Calculated properties

With optB86b-vdW, we obtain for BiLaOSe₂ in P4/nmm, tetragonal a magnetic moment of 0.00 Bohr magnetons per atom. With r²SCAN, we obtain for GaPdV₆ in Pm3̄, cubic a formation energy per atom of -0.20 eV/atom. With the study of a defect (r2SCAN, against HSE06's band edges), we obtain for a Zr atom occupying a Ta lattice site in AgCa₂O₆Ta in P2₁/m, monoclinic a mid-gap defect formation energy in the most favourable chemical-potential limit of 1.39 eV. Calculations on MgN₃Ta₂ in P6₃/mcm, hexagonal with r2SCANh yield a magnetic moment of 0.00 Bohr magnetons per atom. Calculations on CGd₂IN₃ in Cmmm, orthorhombic with r²SCAN yield a mean atomic volume of 17.5 Å3/atom. Calculations on Al₁₅C₈Ru in P3m1, trigonal with r²SCAN yield a formation energy per atom of 0.05 eV/atom. With r2SCAN+rVV10, we obtain for RuGa15Ge4Sb8Te4 in Cm a shear modulus G of 31 GPa and a Young's modulus E of 78 GPa. Calculations on the (011) surface of W2NiB2 in Immm (no spin) with r²SCAN yield a WF of 4.69 eV. Calculations on SmPtGa3 in I-4m2 with r²SCAN (remark: 4f moments left out) yield a magnetic moment of 0.00 Bohr magnetons per atom. With r²SCAN, we obtain for ZrTaBe4 in F-43m a D_calc of 6.90 g/cc, an E_compound − E_competing phases of 122 meV atom⁻¹, an E_coh of 4.93 eV/atom and a density of states at the Fermi energy of 0.35 per eV per atom. Calculations on ClNZn₂ in Pna2₁, orthorhombic with r²SCAN yield a formation energy per atom of -0.64 eV/atom. Calculations on the Fe₅GeNi₆(001) surface in P4/mmm, tetragonal with r²SCAN yield a WF of 4.30 eV. With r²SCAN, we obtain for the N₂Sc₃Tl(101̄1) surface in P6₃/mmc, hexagonal a γ_surf of 1.45 J/m2. With r²SCAN, we obtain for Al₂₄CrO₄₈Y₇ in C2, monoclinic (remark: the magnetic order is undecided) a maximum local magnetic moment of 2.49 μ_B, a μ_0M_s of 0.04 T and a FM stabilisation energy against the most favourable competing order of 0.0 meV per magnetic atom. With r2SCAN+rVV10, we obtain for SrSiO3 in P-1 a magnetic moment of 0.00 Bohr magnetons per atom. Calculations on Fe2P-type GePt₂ (compare: structure) with DFT-LDA yield a LDA equilibrium volume of 14.92 Å3/atom and a LDA formation energy of -0.368 eV/atom. Calculations on NbO₆Sr₃ in P2₁/c, monoclinic with r²SCAN yield a formation energy per atom of -2.91 eV/atom. Calculations on HgK₆S₄ in P6₃mc, hexagonal with r²SCAN yield an ε_elec from r2SCAN of 3.56. With r²SCAN, we obtain for a (100)-oriented surface of MgB₂O₄ (magnesium metaborate) in C2/c, monoclinic a γ_surf of 0.51 J/m2. With r²SCAN, we obtain for Mo₂Ta₅W₅ in P4/mmm, tetragonal a magnetic moment of 0.00 Bohr magnetons per atom. With r2SCAN+rVV10, we obtain for the Au₄Rh(231) surface in I4/m, tetragonal a WF of 5.25 eV. With HSE, we obtain for BeCd₄Se₅ in I4̄, tetragonal (carriers: electrons) (remark: or more) a minimum vertical separation between the two lowest conduction bands near the CBM (HSE06) of 3 eV. With r²SCAN, we obtain for the Chevrel-phase Mo₆S₈Tl(101̄1) surface a r2SCAN molecular adsorption energy of CO₂ of -0.34 eV. With r²SCAN, we obtain for CrMoNb₂ in Immm, orthorhombic a mean atomic volume of 15.9 Å3/atom.